Calculated properties

## an N dangling bond (backed by two Si) with added H near the interface of Si3N4 on the polar faces of Al0.25Ga0.75N, 4.6 Å into the amorphous Si3N4 from interface 2, the N face, (000-1), of Al0.25Ga0.75N against Si3N4
HISS results
remark: one site in one model; shallow levels aren't counted; a lower structure may be missing
stable charge state across the Al0.25Ga0.75N band gap: 0.00 e